First-principles data

Crystal, Symmetry, Case, Theory, Remark, Mean density of states in a window of roughly ±0.4 eV centred on E_F [states/eV per atom]
β-Nb2C, P-31m, "Pb substituting for Nb, 1 in 18", DFT (PBEsol), -, 0.483
AuCu₂InSn₄, #164, "Pd substituting for Cu, substitution level 1/8", HSE06 hybrid DFT, -, 0.370
BRu, #187, -, BEEF-vdW, -, 0.323
CSi₅, #36, "O substituting for C, substitution level 1/6", HSE06 hybrid DFT, "doubtful: the average over energy may be far from the value at the Fermi level itself, and can even change the other way", 0.033